HISS gives an As vacancy near the interface of Al2O3 on As-terminated In0.5Ga0.5As(001) (3.8 Å into the In0.5Ga0.5As from interface 1, the upper As-terminated (001) face of In0.5Ga0.5As against Al2O3, at a site bonded to 2 Ga + 2 In) (remark: one site in one model; the defect moves or rebonds away from this site; includes a wider rearrangement of the stack; not converged with the cell's size; the same calculation in HSE06 missed its lab check) a Fermi level position above the In0.5Ga0.5As VBM where the stable charge state changes between -1 and -3 of 0.62 eV.